With HSE06 hybrid DFT, we obtain for interstitial O near the interface of monoclinic ZrO2(001) on amorphous SiO2 (4.1 Å into the amorphous SiO2 from interface 1, bonded to 2 Si at charge 0, bonded to 2 Si at charge -2) (remark: one site in one model; a metastable level; includes a wider rearrangement of the stack; the defect moves or rebonds away from this site; not converged with the cell's size; its depth differs with its charge; this method missed its lab check) a transition level above valence band of monoclinic ZrO2 (-1/-2) of 2.00 eV, a transition level below conduction band of monoclinic ZrO2 (-1/-2) of 3.20 eV, a transition level above valence band of amorphous SiO2 (-1/-2) of 2.56 eV and a transition level below conduction band of amorphous SiO2 (-1/-2) of 4.91 eV.